compound  space group  case  functional  remark  result
CH3CH2CHC* → CH3CHCHC* + H* on the Sc/Si-terminated ScSi(010) surface (lattice constants c < a < b)  -  -  RPBE//rev-vdW-DF2  the program warned about an electronic state  activation energy from the adsorbed reactant 0.86 eV
reaction Cu(cod)* + O* → Cu(cyclo[CH2CH2CHCHCH2CHCHCH])* + OH* on Cu(111)  -  cod: 1,5-cyclooctadiene  rev-vdW-DF2  this method missed its lab check; a lower minimum lies just before the saddle  barrier height from the separately adsorbed reactants 0.65 eV
amorphous phase of In-Ga-Zn-O with 1:3:6 cation stoichiometry  -  Zn atom (bonded to 4 O; to 5 O without the defect; 3.16 Å from the defect) at interstitial H (charge +1; as a hydroxyl; nearest metals Ga at 2.4 Å, Zn at 2.4 Å, Ga at 2.6 Å, In at 2.9 Å and Ga at 3.1 Å)  r2SCAN meta-GGA  such values missed their lab check; a learned potential made the glass  zinc-67 quadrupolar coupling C_Q 31.0 MHz; asymmetry parameter η of the electric field gradient tensor 0.34
the reaction CH2OH* → CHOH* + H* on Si-terminated C49-TiSi2(021) (axes a < c < b)  -  -  optB88-vdW//rev-vdW-DF2  the same calculation in rev-vdW-DF2 missed its lab check  activation energy from the adsorbed reactant 1.07 eV
HfZrO4  Cmmm, #65  W_i center  HSE06 hybrid DFT  a lower state may be missing; spin-orbit coupling matters here, and is left out; less sure for a partly filled d or f shell; the host's gap may be too narrow; this method missed its lab check  transition level ε(2+/+) measured from the VBM 3.78 eV; transition level ε(2+/+) measured down from the CBM 1.54 eV; transition level ε(+/0) measured from the VBM 4.13 eV; transition level ε(+/0) measured down from the CBM 1.18 eV; transition level ε(0/2-) measured from the VBM 4.80 eV; transition level ε(0/2-) measured down from the CBM 0.52 eV
removal of NH2 from gaseous VO(NH2)3 to leave VO(NH2)2  -  -  CCSD(T)//ωB97X-D3(BJ)  not checked against measurements; some of this molecule's thresholds have a large triples correction  bond dissociation energy D_0 3.31 eV
bare Rh(111)  -  surface Rh atom (bonded to 9 Rh, and to W of the adsorbate; level with the adsorbate-free surface's top heavy atom) beside reacted WCl6 (split into Cl5W (on Rh) and Cl (on Rh)), coverage 1.01 per nm²  r2SCAN ΔSCF on r2SCAN+rVV10 geometries  its lab check passed, but had no case like this; other products may be lower  Rh 3d5/2 binding energy (referenced to the Fermi level, calibrated to one measured line) 307.25 eV; rhodium 3d5/2 core-electron binding energy shift (ΔCEBE) from the same level in the substrate 0.03 eV; Rh 3d5/2 initial-state shift vs. the substrate line -0.24 eV; relaxation contribution to the Rh 3d5/2 chemical shift with respect to the substrate peak 0.27 eV
amorphous ternary oxide containing indium and zinc in a mole ratio of 1 to 3  -  Zn atom (neighbours O at 1.97, 2.02 and 2.07 Å; H at 1.61 Å; nearest metal Zn at 2.90 Å; 1.61 Å from the defect) at interstitial H (charge -1; as H on metal; nearest metals Zn at 1.6 Å, Zn at 1.9 Å, In at 2.9 Å, Zn at 3.0 Å and Zn at 3.0 Å)  LAK on r2SCAN geometries  such values missed their lab check; a learned potential made the glass; usually not the lowest form at this charge  zinc-67 quadrupolar coupling C_Q -15.7 MHz; asymmetry parameter η of the electric field gradient tensor 0.42
initially bare wurtzite ZnO(10-10), after adsorbing 8.9 HCl per nm²  -  removal of one surface atom as ZnCl2(g), 1.34 nm² cell  rev-vdW-DF2//r2SCAN+rVV10  not checked against measurements; a rebuilt layer, which a real surface needn't reach; an upper bound  energy required for removal at the least strongly held site found, any ligands being taken from the surface 1.66 eV
β-Si3N4  -  N_Si center, charge -1, atom: Si with 4 N at 1.63 to 1.78 Å, 2.9 Å from the defect  r2SCAN ΔSCF  such values missed their lab check; the frozen core may make Si's shifts 10 to 20% too large  Si 2p core-level binding energy shift from the defect-free crystal -1.51 eV; initial-state Si 2p binding-energy shift with respect to the pristine crystal -1.48 eV; final-state contribution to the Si 2p core-level shift relative to the perfect crystal -0.03 eV
Al,Ce-codoped polar orthorhombic (Pca2_1) Hf0.5Zr0.5O2 with Al on 12.5% and Ce on 6.25% of the cation sites and compensating vacancies on 3.12% of the O sites  -  zero external stress, single Hf13Zr13Al4Ce2O62 SQS cell, lowest-lying free (unconstrained) switching path found, 32-f.u. cell  HSE06 on r2SCAN+rVV10 geometries  -  theoretical band gap (at the transition state) 3.2 eV
diamond (C)  -  interstitial Cl (Cl_i) diffusion, path: the lowest for long-range travel, charge +1  r2SCAN meta-GGA  this method missed its lab check  Em(ΔV/V0 = -1.5%, hydrostatic strain) 0.682 eV; Em(ΔV/V0 = +1.5%, hydrostatic strain) 0.683 eV; Em at +2% biaxial (001) in-plane strain, most favourable orientation 0.382 eV; diffusion barrier for the most favourable orientation under uniaxial [110] loading, strain -1% 0.672 eV; diffusion barrier for the most favourable orientation under uniaxial [110] loading, strain +1% 0.793 eV
cubic BAs  F-43m, #216  Ge_As center, q = -1, defect density 1×10²⁰ cm⁻³, without phonon-carrier scattering  r2SCAN + T-matrix and Boltzmann transport  this method missed its lab check on dopants that give free carriers; the change in the bonds probably reaches beyond the atoms calculated  lattice thermal conductivity at 300 K with defect scattering from the mass difference only 1380 W/m·K; phonon thermal conductivity at 300 K with defect-induced force-constant changes but no mass difference 792 W/m·K
oxygen vacancy with 2 adjacent Hf replaced by 2 La near the interface between amorphous HfO2 and amorphous In2O3  -  d_int = 1.0 Å (in a-HfO2, from interface #1)  r2SCAN meta-GGA  one site in one model; a metastable level in HSE06; the same calculation in HSE06 missed its lab check  defect level (+2/+1) above EV of a-In2O3 0.84 eV; defect level (+1/0) above EV of a-In2O3 0.26 eV
the gas-phase dissociative ionization e⁻ + GeMe3(CF3) → GeMe3 + CF3⁺ + 2 e⁻  -  -  PBE0-D3(BJ)//ωB97X-D3(BJ)  not checked against measurements  Eth (thermochemical, 0 K) 12.45 eV
Si  -  (Bi_Si–Zn_Si) defect complex, net spin moment: 1 μB for charge 0, 0 μB for charge -1  DD-r2SCAN  such values missed their lab check  emission FWHM at 0 K for electron capture in charge state 0 0.13 eV; emission bandwidth at 0 K for hole capture by a center of charge -1 0.05 eV
gaseous Cu(PMe3)  -  name: (trimethylphosphine)copper  ωB97M-V without VV10//ωB97X-D3(BJ)  not checked against measurements  static electronic polarizability (αxx + αyy + αzz)/3 19.3 Å3
adsorbate-free Mo (110) facet  -  Ru atom (bonded to 7 C, and to Mo of the surface) of intact adsorbed tricarbonyl(2,3-dimethylbutadiene)ruthenium, surface coverage 0.89 nm⁻²  RPBE ΔSCF on r2SCAN+rVV10 geometries  not checked against measurements; at best metastable, as a reacted form is lower; less sure for a transition metal in a compound  core-level Ru 3d5/2 binding-energy shift (relative to Ru bonded to 7 C in gaseous Ru(dmbd)(CO)3, after adding the adsorbate-free surface's work function) -2.11 eV
wurtzite AlN with 16.7% Fe on the cation sublattice  -  zero stress, one Al40Fe8N48 special quasirandom structure (SQS)  r2SCAN+rVV10  this method missed its lab check; an electronic state is unsure  high-frequency dielectric constant perpendicular to the c axis 4.92; ε∞,∥ 5.20
gas-phase reaction La(triaz)3 → La(triaz)2 + triaz  -  triaz: 1,3-diisopropyltriazenido  r2SCAN-D4//PBE0-D3(BJ)  not checked against measurements; the functionals disagree widely  bond dissociation enthalpy at 298 K 397.3 kJ/mol
elementary step Ta(CH3)Cl* + * → TaCl* + CH3* on Al-terminated Al3Ta(110)  -  -  harmonic transition-state theory on r2SCAN+rVV10//rev-vdW-DF2  the same calculation in rev-vdW-DF2 missed its lab check on barriers; the saddle has no imaginary mode on a rigid slab  log10(k1/s⁻¹), forward step, T = 200 °C 3.9; log10(k1/s⁻¹), forward step, T = 300 °C 5.4; log10(k1/s⁻¹), forward step, T = 400 °C 6.5; common logarithm of the rate constant of the back reaction in s⁻¹ per site, at 300 °C and unit coverages 8.3
an O vacancy near the interface of amorphous Al2O3 on amorphous In3GaZn2O8  -  5.2 Å into the amorphous Al2O3 from interface 1, total charge +2, reaction: H in the O vacancy + H on a nearby anion → the vacancy + H2  HISS  one path at one site in one model; an end point may not be fully relaxed; may include a change elsewhere in the stack; the path dips below its start; not checked against measurements  activation barrier in the forward direction 2.04 eV; ΔE_rxn 0.79 eV
reaction IrCl(CO)3(g) + 3/2 SiH2Cl2(g) → IrSi(s) + 1/2 SiCl2(g) + 3 CO(g) + 3 HCl(g)  -  -  ωB97M-V with measured sublimation enthalpies and rev-vdW-DF2's formation energy of the solid  this method missed its lab check  enthalpy change of the reaction at 298 K 1.90 eV
the gas-phase ion-pair formation e⁻ + TiCl4(SMe2) → TiCl3(SMe2)⁺ + Cl⁻ + e⁻  -  -  r2SCAN-D4//ωB97X-D3(BJ)  not checked against measurements  Eth (thermochemical, 0 K) 6.88 eV